DFT results

1. SrCaPI (R3m): GGA-PBEsol (remark: without LO-TO splitting) ω_max(Γ) 242 cm⁻¹
2. Sn3MnO (Pm-3m, no. 221): r²SCAN (remark: without LO-TO splitting) ω_max(Γ) 100 cm⁻¹
3. Ge6Se2Te3S (C2, no. 5), on the lattice of Sn6Se2Te3S: SevenNet-l3i5 (machine-learned potential) (remark: without LO-TO splitting) ω_max(Γ) 278 cm⁻¹
4. Cu3VSSe3 (R3m, no. 160): GGA-PBEsol (remark: without LO-TO splitting) ω_max(Γ) 427 cm⁻¹